Calculations on a Σ7 (123) boundary in copper with sulfur replacing the host atom at its largest-volume site with r²SCAN (our DFT code, on a learned potential's structure) yield a RA of 0.8965 fΩ m².
With r²SCAN (our DFT code, on a learned potential's structure), we obtain for a Σ = 3 (111) boundary in molybdenum with S_Mo at the site of small free volume a RA of 1.272 fΩ m².
Calculations on a Σ19(116) grain boundary in Mo (structure 2) with vacancies at both the loose and the tight site with r²SCAN (our DFT code, on a learned potential's structure) yield a RA of 0.8223 fΩ m².
With LDA (CP2K, on a learned potential's structure), we obtain for the S-doped Ru (11$\bar{2}$3) GB (substitutional, loose site) a RA of 0.9055 fΩ m².